With r2SCAN meta-GGA, we obtain for orthorhombic bismuth metasilicate (Cmc2_1, #36) (shear strain of +3.6% between the [001] and [010] directions) a frequency of the lowest Γ-point optical mode (negative values denote imaginary frequencies) of 58.19 cm⁻¹, a direction-averaged optical dielectric constant of 4.545 and a long-wavelength index of refraction (isotropic average) of 2.132.
With GGA-PBEsol, we obtain for InZrAg (P63/mmc) a basal-plane resistivity scaling figure of merit (ρ0λ) of 33.38 10⁻¹⁶ Ω m², a ρλ product along [001] of 4.970 10⁻¹⁶ Ω m², a Poisson's ratio (Voigt–Reuss–Hill average) of 0.282, an isotropic aggregate VP of 4.608 km s⁻¹, a transverse elastic wave velocity in the polycrystal of 2.540 km s⁻¹ and a Debye characteristic temperature from elastic data of 311.6 K.